| Crystal | Space group | Case | Method | Remark | Result |
|---|---|---|---|---|---|
| titanium carbide | No. 225 | random distribution of Si on the Ti sublattice, 5.8 per 100 lattice sites, or 12% of the Ti sites | DFT (PBEsol) | - | root-mean-square displacement of the atoms from their lattice sites 0.04 Å; largest principal strain against the perfect crystal at equal volume (in any cell, uncertain by up to 2 points) 0.1 % |
| the Si vacancy on Si-terminated MnP-type NiSi(011) | - | ideal cut, lowest-energy termination | RPBE + transition-state theory with r2SCAN vibrations | the same calculation in r2SCAN missed its lab check on pure metals' adatoms; a lower path may exist | log10 of the defect's own diffusion coefficient in cm²/s at 300 °C (across [100]) -12.0; log10 of the surface mass-transport diffusivity δD in cm³/s at 100 °C (across [100], stoichiometric crystal) -33.7; log10 of the surface mass-transport diffusivity δD in cm³/s at 300 °C (across [100], stoichiometric crystal) -25.4; log10 of the surface mass-transport diffusivity δD in cm³/s at 400 °C (across [100], stoichiometric crystal) -23.0 |
| Mg-doped Σ11 (113)[1-10] symmetric tilt grain boundary in fcc Rh | - | one solute atom per 0.84 nm² | DFT (r2SCAN) | not checked against measurements | free-surface segregation energy from a substitutional site in bulk Rh (negative if bound) (solute left where the cleavage finds it) -0.83 eV |
| Na adatom on free-standing monovacancy graphene (one C atom missing) | - | where it lands | r2SCAN+rVV10 | - | Bader charge of Na 0.89 e; Hirshfeld moment of Na 0.01 μB; net spin moment 1 μB; shortest Na-C distance 2.48 Å |